{"formula": "rutile SnO2", "sg": "P42/mnm", "case": "H on O's site, charge +1", "xc": "HSE06 (partly with r2SCAN force constants) + T-matrix", "remark": "not checked against measurements; the defect's scattering is probably a little low; a charged defect's resonance can depend on the cell's size", "lowest resonance frequency of phonon scattering from scattering phase shifts, sharp and broad resonances alike [THz]": 2.0}
{"formula": "β-Ga₂O₃ (010) surface without adsorbates", "case": "surface Ga atom (bonded to 3 O, and to O of the adsorbate; 0.1 Å below the adsorbate-free surface's top heavy atom; Ga-O 1.81 to 1.87 Å, Ga-adsorbate O 1.89 Å) beside reacted HCOOH (split into CHO2 (on Ga) and H (on O)), surface coverage 0.73 nm⁻²", "xc": "r2SCAN ΔSCF on r2SCAN+rVV10 geometries", "remark": "its lab check passed, but had no case like this; the surface is metastable, as it has a lower form; its calibration, in a metal, may not carry over; other products may be lower", "Ga 2p3/2 BE (vs. E_vac of the adsorbate-free surface, one-point calibration to experiment) [eV]": 1123.94}
{"formula": "polar o-phase (Pca21) HfO₂ (010) film with 6 layers of metal ions and vacuum on both sides", "case": "polar axis: c, adsorbed H₂O: 1 per face, cell area: 26 Å²", "xc": "r2SCAN+rVV10", "remark": "this method missed its lab check; the bare film is only metastable", "binding energy per adsorbed H₂O relative to the pristine film (negative for favorable binding) [eV]": -2.136}
{"formula": "GaN(0001) at an Cl coverage of 3/4 relative to the outermost Ga atoms", "case": "one impact of a neutral 15 eV Ar atom, normal incidence (θ = 0°), target point 0.1 Å from the highest Ga atom, passing 1.78 Å from Cl 1.8 Å above the top and 1.85 Å from Cl 1.8 Å above the top, slab held at 0 K, depth below the uppermost host atom (negative values above it)", "xc": "r2SCAN molecular dynamics", "remark": "one trajectory, not a mean", "kinetic energy of the projectile at t = 46.9 fs [eV]": 4.83, "kinetic energy of the projectile at t = 63.7 fs [eV]": 1.87, "kinetic energy of the projectile at t = 142.3 fs [eV]": 0.64, "kinetic energy of the projectile at t = 206.8 fs [eV]": 0.83, "kinetic energy of the projectile at t = 293.8 fs [eV]": 1.37, "kinetic energy of the projectile at t = 344.4 fs [eV]": 1.44}
{"formula": "Pbcn-Hf₀.₅Zr₀.₅O₂ containing 3.12 at.% Sc (cation basis) and 1.56 at.% H (anion basis)", "case": "σ = 0, single SQS configuration, Zr₁₆Hf₁₅ScO₆₃H", "xc": "DFT (r2SCAN)", "remark": "not checked against measurements", "energy relative to the polar orthorhombic Pca2_1 phase [meV per formula unit]": 54.5}
{"formula": "reaction Ni(iPr-dad)2* → Ni(iPr-dad)* + iPr-dad* on Al/Ni-terminated NiAl(110) precovered with 12.2 Al per nm²", "case": "1.64 nm² cell, iPr-dad: 1,4-diisopropyl-1,4-diazabutadiene", "xc": "harmonic transition-state theory on rev-vdW-DF2", "remark": "this method missed its lab check on clean surfaces' barriers; the barrier may be too high, as the path starts above the reactants' lowest state; no saddle was found on the path; may be too fast, as any rise to the separated fragments isn't counted", "log10 of the forward rate constant in s⁻¹ at 200 °C": -3.6, "log10 of the forward rate constant in s⁻¹ at 300 °C": -0.5, "log10 of the forward rate constant in s⁻¹ at 400 °C": 1.6, "log10 of the reaction probability per incident gas molecule at 300 °C": -9.0}
{"formula": "the transition state of the gas-phase ligand exchange Rh(C2H4)2(acac) + Si2H6 → RhH(C2H4)2 + CH3C(O)CHC(CH3)OSiH2SiH3", "case": "singlet path; acac: acetylacetonate", "xc": "ωB97X-D3(BJ)", "imaginary-mode wavenumber (magnitude) [cm⁻¹]": 113, "Rh–Si distance for the extra bond between the two reactants [Å]": 2.78, "Mayer bond index of the additional Rh–Si bond joining the two reactants": 0.21, "sum of Hirshfeld atomic charges Σq over the fragment from reactant 1 [e]": 0.18}
{"formula": "gaseous PdCl2(tmeda)", "case": "name: dichloro(tetramethylethylenediamine)palladium", "xc": "ωB97X-D3(BJ)", "Pd–Cl distance (center to ligand) [Å]": 2.269, "Pd–N distance (center to ligand) [Å]": 2.106, "bond angle ∠(Cl–Pd–Cl) [deg]": 92, "smallest ∠(Cl–Pd–N) [deg]": 91, "largest angle subtended at Pd by Cl and N [deg]": 176, "bond angle ∠(N–Pd–N) [deg]": 86}